Q: What does r2SCAN+rVV10 give for the reaction Si-C + H2O → Si-OH + H-C of one molecule with one Si-C bond in a-SiC:H with 42 at.% H (modeled as Si40C44H60) (at one 1.91 Å bond picked for a low product, with the attacked Si bonded to 1 H and 3 C, and the leaving C to 1 H and 3 Si at angles of 101°, 103° and 131° to the bond, before the molecule comes) (remark: the glass is a bond-switching model)?
A: The Bader charge of the attacked Si is 2.72 e and the Bader charge of the leaving C is -2.05 e.

Task: estimate the r2SCAN+rVV10 result for the reaction Si-C + H2O → Si-OH + H-C of one molecule with one Si-C bond in hydrogenated amorphous silicon carbonitride (SiCN:H) with 39% H (modelled as Si36N22C28H54) (at one 1.89 Å bond picked for a low product, with the attacked Si bonded to 1 H, 1 N and 2 C, and the leaving C to 1 H and 3 Si at angles of 90°, 110° and 146° to the bond, at the transition state) (remark: the glass is a bond-switching model).
Answer: Bader charge of the attacked Si 2.85 e, Bader charge of the leaving C -1.92 e, Bader charge of the molecule's O -1.33 e and Bader charge of the transferred H 0.41 e

Task: estimate the r2SCAN+rVV10 result for the reaction Si-N + HCl → Si-Cl + H-N of one molecule with one Si-N bond in a-SiOCN (11 at.% H, Si40O40N18C10H14 supercell) (at one 1.72 Å bond picked as typical, with the attacked Si bonded to 2 O and 2 N, and the leaving N to 3 Si at angles of 122° and 127° to the bond, at the transition state) (remark: the glass is a bond-switching model; the attacked bond doesn't fully break).
Answer: Bader charge of the attacked Si 3.17 e, Bader charge of the leaving N -2.13 e, Bader charge of the molecule's Cl -0.62 e and Bader charge of the transferred H 0.44 e

Task: estimate the r2SCAN+rVV10 result for the reaction Si-O + H2S → Si-SH + H-O of one molecule with one Si-O bond in OSG network (SiCOH) of composition Si27C18O45H54 with 1.5 silicon atoms per CH3 group (single representative site in the absence of the molecule, bond length 1.62 Å, bond angle 139° at O, nearest neighbors 4 O for the attacked Si and 2 Si for the leaving O) (remark: the glass is a bond-switching model).
Answer: Bader charge of the attacked Si 3.26 e and Bader charge of the leaving O -1.65 e

Task: estimate the r2SCAN+rVV10 result for the reaction Si-O + H2O → Si-OH + H-O of one molecule with one Si-O bond in low-density amorphous SiO2 (at one 1.63 Å bond picked for a low transition state and for a low product, with the attacked Si bonded to 4 O, and the leaving O to 2 Si at an angle of 160° to the bond, in the product) (remark: the glass is a bond-switching model).
Answer: Bader charge of the attacked Si 3.26 e, Bader charge of the leaving O -1.47 e, Bader charge of the molecule's O -1.46 e and Bader charge of the transferred H 0.65 e

Task: estimate the r2SCAN+rVV10 result for the reaction Si-F + HCl → Si-Cl + HF of one molecule with one Si-F bond in fluorinated silica glass (SiOF) at 7 at.% F (simulated as Si36F8O68) (at one 1.58 Å bond picked for a low transition state, with the attacked Si bonded to F at 1.58, O at 1.60, O at 1.61 and O at 1.61 Å, and the leaving F to 1 Si, before the molecule comes) (remark: the glass is a bond-switching model).
Answer: Bader charge of the attacked Si 3.28 e and Bader charge of the leaving F -0.85 e

Task: estimate the r2SCAN+rVV10 result for the reaction Si-N + HF → Si-F + H-N of one molecule with one Si-N bond in amorphous Si44N62H26 (a model of SiN:H at 20 at.% H concentration) (at one 1.76 Å bond picked as typical, with the attacked Si bonded to 4 N, and the leaving N to 1 H and 2 Si at angles of 103° and 121° to the bond, with the molecule beside it, before it reacts) (remark: the glass is a bond-switching model).
Answer: Bader charge of the attacked Si 3.08 e, Bader charge of the leaving N -1.93 e, Bader charge of the molecule's F -0.81 e and Bader charge of the transferred H 0.70 e

Q: What does r2SCAN+rVV10 give for the reaction Si-C + NH3 → Si-NH2 + H-C of one molecule with one Si-C bond in H-free a-SiO_xC_y with 9 at.% C (cell composition Si42C10O64) (at one 1.94 Å bond picked for a low transition state, with the attacked Si bonded to 3 O and 1 C, and the leaving C to 4 Si at angles of 106°, 110° and 114° to the bond, in the product) (remark: the glass is a bond-switching model)?
A: The Bader charge of the attacked Si is 3.21 e, the Bader charge of the leaving C is -2.18 e, the Bader charge of the molecule's N is -1.65 e and the Bader charge of the transferred H is 0.06 e.